Simulation summary

| compound | space group | case | method | electron affinity [eV] |
|---|---|---|---|---|
| BeCdHgTe3(010) surface | Cm | 4.3 Å film | HSE06 | 3.11 |